DFT results

1. tetragonal Co-Pt-Pd compound CoPt₉Pd₂ in P4/mmm, Ni_Co, 1 in 4: r²SCAN (remark: not the ground state) electronic density of states near the Fermi level (within about 0.4 eV) 1.228 states/eV per atom, spin polarisation in the vicinity of the Fermi level -12.09 %, highest spin magnetic moment among all atomic sites 2.330 μB
2. tetragonal Mo-Co-Pt compound MoCoPt₁₄ in P4/mmm, neutral Vac_Pt (site 4 of 5), 32-atom cell: r²SCAN average outward breathing displacement of the defect's nearest neighbours -0.075 Å, largest host-atom relaxation distance 0.089 Å
3. tetragonal Pb4 Se1 Sn1 Te4 in I4mm, (110) slab, 12.7 Å film: HSE06 ionisation energy 4.55 eV
4. tetragonal Ag2 As2 Si1 in I4̄2d, (110) slab, 12.0 Å film: r²SCAN ionisation energy 5.19 eV
5. monoclinic Al2 As3 Ga3 P2 in C2, Cd_Ga (next to 3 As and 1 P), 1 in 9: LDA (remark: doubtful: it includes the strain energy of another functional's geometry) substitutional energy 1.46 eV
6. trigonal cesium potassium cadmium phosphide CsKCd₂P₂ in P3̄m1, neutral Cs_K, 24-atom cell, from the pure elements: vdW-DF-cx (remark: doubtful: it includes the strain energy of another functional's geometry) formation enthalpy -0.04 eV
7. monoclinic Al3 As2 In3 N4 in Cm, neutral Vac_In (site 1 of 3), 36-atom cell: PBEsol electronic density of states near the Fermi level (within about 0.4 eV) 0.151 states/eV per atom
8. monoclinic C1 La4 Se3 in P2/c, (110) slab, 10.7 Å film: HSE06 computed energy band gap 0.00 eV